When the reaction SiH4(g) → SiH3* + H* (dissociative adsorption; SiH3 goes to the In adatom and H to the In rest atom) at an adatom and the nearest rest atom (bare In and bare In) on clean InN(0001)-(2×2) surface with In adatoms (1.30 nm² cell) is calculated with transition-state theory on HSE06-D3(BJ)//r²SCAN+rVV10 (remark: r2SCAN+rVV10 missed its lab check on barriers; other bonds change too), the log10 of the rate in s⁻¹ per unoccupied site for gas-phase reactant at 1 Torr crossing the barrier at 550 °C is 4.8, the log10 of the rate in s⁻¹ per unoccupied site for gas-phase reactant at 1 Torr crossing the barrier at 700 °C is 4.5, the base-10 logarithm of the rate constant (s⁻¹) at 400 °C, with the adsorbed state as the initial state is 10.3, the base-10 logarithm of the rate constant (s⁻¹) at 550 °C, with the adsorbed state as the initial state is 10.4 and the base-10 logarithm of the rate constant (s⁻¹) at 700 °C, with the adsorbed state as the initial state is 10.4.
When yttrium-doped wurtzite Zn0.67Mg0.33O (8.33% of the cation sites) with 4.17% compensating cation vacancies (stress-free, one quasi-random Zn26Mg16Y4O48 cell, uniform polarization reversal through the layered hexagonal structure) is calculated with r2SCAN meta-GGA (remark: the same calculation in r2SCAN+rVV10 missed its lab check; includes an atom's hop to another site; real films switch at far lower fields), the homogeneous-switching coercive field from the path's steepest slope, forward is 11.0 MV/cm and the Ec,int from the path's maximum slope, backward direction is 10.3 MV/cm.
When a surface O atom (bonded to H and 3 Mg, and to Hf of the adsorbate; 0.2 Å above the adsorbate-free surface's top heavy atom; one of 2 alike) beside the adsorbed product of the step O-H* + Hf(NMe2)4 → O-Hf(NMe2)3* + HNMe2 on hydroxylated MgO(111) (13.1 bridging OH/nm²) (coverage 1.09 per nm²) is calculated with r²SCAN+rVV10 (remark: the product may have lower forms), the oxygen–hydrogen bond length is 0.96 Å, the minimum O–Mg bond length is 2.08 Å, the O-Mg bond length (max) is 2.21 Å and the distance from surface O to the bonded Hf atom of the adsorbate is 2.36 Å.
We ran HSE06 on r²SCAN geometries on an O atom (bonded to 1 Ga and 3 Zn; 2.94 Å from the defect) at interstitial H (charge +1; as a hydroxyl; nearest metals Zn at 2.4 Å, Zn at 2.5 Å, Ga at 2.6 Å, In at 2.8 Å and Zn at 2.8 Å) in a-InGaZnO4 obtained at a quenching rate of 270 K ps⁻¹ (remark: such values missed their lab check; a learned potential made the glass; includes a lasting rearrangement of the glass) and found that its ¹⁷O NMR quadrupolar coupling parameter C_Q is -3.67 MHz.
We ran r²SCAN-D4//ωB97X-D3(BJ) on the reaction RhOBr(g) + e⁻ → RhO(g) + Br⁻(g) (remark: not checked against measurements) and found that its reaction threshold energy from thermochemistry at 0 K is -0.30 eV.
We ran r²SCAN+rVV10//rev-vdW-DF2 on the elementary step CCCHCHCHO* + * → CCCHCCHO* + H* on Cu(111) (remark: not checked against measurements) and found that its ΔE of reaction with adsorbates at infinite separation is 0.16 eV.
When a Si dangling bond (backed by three N) with added OH near the interface of Si3N4 on the polar faces of GaN (1.0 Å into the amorphous Si3N4 from interface 2, the N face, (000-1), of GaN against Si3N4) is calculated with r2SCAN meta-GGA (remark: one site in one model; the site was built around H, so may be tight; a lower structure may be missing; not checked against measurements), the passivation reaction energy (negative if exothermic) exchanging atoms with O2 molecules and H2 molecules (Fermi level at mid-gap of GaN) is -4.02 eV and the passivation reaction energy (negative if exothermic) from H2O, releasing 1/2 H2 (Fermi level at mid-gap of GaN) is -1.54 eV.
When a pair of neutral F and V atoms in vacuum (lowest electronic state found, the interaction energy over the bare nuclei's repulsion) is calculated with scalar-relativistic r²SCAN (remark: not checked against measurements), the Coulomb screening factor for atoms 0.4 Å apart is 0.121, the Coulomb screening factor for atoms 0.45 Å apart is 0.0982, the Coulomb screening factor for atoms 0.5 Å apart is 0.0784 and the Coulomb screening factor for atoms 0.6 Å apart is 0.0492.
We ran transition-state theory on PBE0-D3(BJ) on the gas-phase reaction Ir(hfac)(C2H4)2 + H2 → IrH(C2H4)2 + Hhfac (hfac: hexafluoroacetylacetonato) (remark: not checked against measurements; the saddle lies below the separated products; oxidative addition wasn't searched) and found that its log10 of the effective first-order rate constant in s⁻¹ for 100 Pa of coreactant at 200 °C is -5.5, its log10 of the effective first-order rate constant in s⁻¹ for 100 Pa of coreactant at 300 °C is -3.7 and its log10 of the effective first-order rate constant in s⁻¹ for 100 Pa of coreactant at 400 °C is -2.5.
We ran r²SCAN+rVV10 on CdTiO3 (4H) (stress-free) (remark: not checked against measurements; the 4H hexagonal cell's phonons weren't tested) and found that its total energy referenced to the perovskite polymorph is 315.4 meV per formula unit.
When a free-standing (101) slab of tetragonal (P42/nmc) HfO2 with 5 cation layers (indexed on a 3.6 × 3.6 × 5.2 Å cell, with 1 NH3 taken up on each face per 45 Å² cell) is calculated with r²SCAN+rVV10 (remark: not checked against measurements; it may have no barrier to the lower form; only metastable), the average bond length in cation layer 1 from the surface (averaged over both surfaces) is 2.124 Å, the average bond length in cation layer 2 from the surface (averaged over both surfaces) is 2.134 Å and the average bond length in cation layer 3 from the surface (averaged over both surfaces) is 2.143 Å.
We ran r²SCAN+rVV10 on the 8-cation-layer free-standing (100) slab of α-PbO2-structured TiO2 (Pbcn) (indexed on a 4.5 × 5.5 × 4.9 Å cell, bare) (remark: not checked against measurements) and found that its mean cation–O bond length for 2-coordinate O at the surface is 1.82 Å, its mean net Bader charge of surface O coordinated to 2 metal atoms is -1.04 e, its mean cation–O bond length for 3-coordinate O at the surface is 1.96 Å and its mean net Bader charge of surface O coordinated to 3 metal atoms is -1.19 e.
When Al at the Σ9 (221)[1-10] symmetric tilt grain boundary in bcc Mo (substituting for Mo, 3.36 solute atoms per nm²) is calculated with r²SCAN + Landauer transport (remark: this method missed its lab check on pure metals' clean boundaries; may not be converged), the ΔγGB (specific resistance change from the clean GB) is 0.238 fΩ m², the Sharvin-corrected specific resistance is 1.13 fΩ m², the R̄ is 57.5 % and the specific Landauer conductance (per unit area) is 0.5084 ×10¹⁵ S/m².
When the reaction SiI* → I* + Si* on Si-terminated C54-TiSi2(111) is calculated with harmonic transition-state theory on optB88-vdW//rev-vdW-DF2 (remark: the same calculation in rev-vdW-DF2 missed its lab check on barriers; the saddle is mainly another motion than the bond's breaking), the decadic logarithm of the forward rate coefficient in s⁻¹ at 200 °C is 8.5, the decadic logarithm of the forward rate coefficient in s⁻¹ at 300 °C is 9.2 and the decadic logarithm of the forward rate coefficient in s⁻¹ at 400 °C is 9.6.
We ran LAK on r²SCAN geometries on ZnO (P63mc) with B on 2.78% of the Zn sites (1.2×10²¹ cm⁻³) (periodic array of neutral dopants, at the undoped r2SCAN lattice, no spin-orbit coupling) (remark: the same calculation in HSE06 missed its lab check) and found that its conductivity effective mass along c (pristine host, rigid-band model, same electron density) is 0.458 m₀ and its optical effective mass perpendicular to the c axis (undoped host, rigid bands, same electron concentration) is 0.475 m₀.
When the etch step (*NH)2(*O)SiF + H2O(g) → (*NH)2SiF(OH) + *OH (H2O breaking the Si-O back bond; NH in place of two of the site's O neighbours) on α-cristobalite SiO2(101) with 4.9 single silanols per nm² (1.63 nm² cell) is calculated with r²SCAN+rVV10, the ΔZPE‡ (relative to the adsorbed state) is -0.08 eV, the change in zero-point energy from the separated reactants to the transition state is 0.02 eV, the zero-point energy correction to the adsorption energy prior to reaction is 0.1 eV and the vibrational zero-point correction to the product energy with respect to the infinitely separated reactants is 0.10 eV.
We ran HSE06 hybrid DFT on a vacant Si site in zinc-blende Si0.5Ge0.5 (an ordered alloy, net spin 2 μB at charge 0 and 3 μB at charge -1, in a metastable form at charge 0) (remark: the spin is unsure) and found that its ε(1-/0) − Ev is 0.36 eV and its Ec − ε(1-/0) is 0.74 eV.
We ran scalar-relativistic Hartree-Fock on an isolated pair of neutral Ca and Sn atoms (lowest electronic state found, spin-unrestricted) (remark: unlike r2SCAN's) and found that its net unpaired electron count at an internuclear distance of 0.9 Å is 2 and its net unpaired electron count at an internuclear distance of 1.8 Å is 2.
When CsCl-type RuSi ((001) top surface, current in that plane and perpendicular to [100], single crystal with fully diffuse surfaces) is calculated with r²SCAN + a Boltzmann size-effect model (remark: not checked against measurements; its bulk resistivity comes from a calculation that missed its lab check), the electrical resistivity as a 5 nm thin film at 295 K is 18.4 μΩ·cm, the electrical resistivity as a 10 nm thin film at 295 K is 12.0 μΩ·cm and the electrical resistivity as a 20 nm thin film at 295 K is 8.28 μΩ·cm.
When the aqueous cleavage of the Si-C bond of Si(CH2SiH3)(OH)2-CH2SiH3 (a cluster model of SiC or SiCO) by water (helped by H2PO4⁻) (3 further explicit waters, etchant at 1 mol/L, dissociative path) is calculated with PBE0-D3(BJ)/SMD//B3LYP-D4 (remark: this method missed its lab check), the Gibbs energy of activation at 25 °C taken as the largest increase from the reactants or any preceding minimum is 141.1 kJ mol⁻¹ and the base-10 logarithm of the per-bond Eyring rate in s⁻¹ at 25 °C and an etchant concentration of 1 mol L⁻¹ is -11.9.
When the reaction SiH2Cl2(g) → SiH2Cl* + Cl* (dissociative adsorption; SiH2Cl goes to the Ge rest atom and Cl to the Ge adatom) at an adatom and the nearest rest atom (bare Ge and bare Ge) on clean adatom-covered Ge(111)-(2×2) surface (1.66 nm² cell) is calculated with transition-state theory on RPBE//r²SCAN+rVV10 (remark: r2SCAN+rVV10 missed its lab check on barriers), the log10 of the rate in s⁻¹ per unoccupied site for gas-phase reactant at 1 Torr crossing the barrier at 300 °C is -6.9, the log10 of the rate in s⁻¹ per unoccupied site for gas-phase reactant at 1 Torr crossing the barrier at 400 °C is -5.7 and the log10 of the rate in s⁻¹ per unoccupied site for gas-phase reactant at 1 Torr crossing the barrier at 500 °C is -4.8.
When electron-attachment-induced dissociation of gaseous SiS into S⁻ and a neutral silicon atom is calculated with B2GP-PLYP-D3(BJ)//ωB97X-D3(BJ) (remark: not checked against measurements), the reaction threshold energy from thermochemistry at 0 K is 4.18 eV.
When the gas-phase reaction InMe2(OtBu) → InMe2(OH) + Me2C=CH2 is calculated with ωB97M(2)//PBE0-D3(BJ) (remark: not checked against measurements), the one-step enthalpy of the transition state relative to the reactants at 298 K is 250.8 kJ mol⁻¹.
When an isolated pair of neutral Na and Lu atoms (lowest electronic state found, the interaction energy over the bare nuclei's repulsion) is calculated with scalar-relativistic r²SCAN (remark: not checked against measurements), the Coulomb screening factor for atoms 0.6 Å apart is 0.0329, the Coulomb screening factor for atoms 0.7 Å apart is 0.0219, the Coulomb screening factor for atoms 0.8 Å apart is 0.0152, the Coulomb screening factor for atoms 0.9 Å apart is 0.0109, the Coulomb screening factor for atoms 1 Å apart is 0.00801 and the Coulomb screening factor for atoms 1.1 Å apart is 0.00593.
When CaNi2Si [#194] ((10-11) top surface, current along [-12-10], single crystal with fully diffuse surfaces) is calculated with r²SCAN + a Boltzmann size-effect model (remark: not checked against measurements; its bulk resistivity comes from a calculation that missed its lab check), the square-wire resistivity at 295 K and 5 nm linewidth is 20.9 μΩ·cm, the square-wire resistivity at 295 K and 10 nm linewidth is 14.6 μΩ·cm and the square-wire resistivity at 295 K and 20 nm linewidth is 11.3 μΩ·cm.
We ran DFT (PBEsol) on wz-GaN with a cation-site Er concentration of 16.7% (stress-free, one quasi-random Ga40Er8N48 cell, single domain) (remark: not checked against measurements) and found that its C11 is 279 GPa, its C12 is 127 GPa, its C13 is 110 GPa, its C33 is 273 GPa and its C44 is 74 GPa.
When Ca-substituted perovskite BaTiO3 (4 Ca on Ba sites per 8 formula units) (one quasi-random cell, stress-free, space group Pmm2) is calculated with DFT (PBEsol) (remark: not checked against measurements), the min. optical phonon freq. at Γ (40 atoms/cell, no NAC) is 62 cm-1 and the highest optical phonon frequency at q = 0 (40-atom cell, no non-analytical correction) is 807 cm-1.
When the aqueous half-reaction [Cu(OH)3(H2O)] + H2O + e⁻ ⇌ [Cu(OH)3(H2O)2]⁻ is calculated with r²SCAN-D4/SMD//B3LYP-D4 with 12 explicit outer waters (remark: the method's mean absolute error on like measurements is 0.30 V), the standard half-cell reduction potential versus SHE is 1.07 V.
When a Si interstitial in zinc-blende GaP [#216] (charge +2) is calculated with HSE06 hybrid DFT (remark: from a small supercell, whose images affect the defect strongly), the isotropic on-site force constant of Si is 8.7 eV/Å².
When wz-Al0.67Sc0.33N with a cation-site B concentration of 16.7% ((0001) film at -2% biaxial strain, one quasi-random Al24Sc16B8N48 cell, single domain) is calculated with DFT (PBEsol) (remark: not checked against measurements), the C11 is 294 GPa, the C12 is 164 GPa, the C13 is 129 GPa, the C33 is 225 GPa and the C44 is 79 GPa.
We ran RPBE on r²SCAN geometries on rhenium on a zirconium site at an I2-type (0001) stacking fault in Zr [#194] (remark: not checked against measurements; a lower structure may be missing; may be too low, as whole planes slid) and found that its segregation energy at the site closest to the fault plane (negative = bound) is 0.024 eV and its minimum segregation energy among sites near the fault, negative if attractive is -0.312 eV.
When a complex of a Cl atom occupying a C lattice site and C on the Si site in 4H-SiC [#186] (4H polytype, charge +1, Cs symmetry) is calculated with PBEsol at r²SCAN's lattice, the interatomic distance d_C–C from the defect C, averaged over 3 adjacent C atoms is 1.578 Å.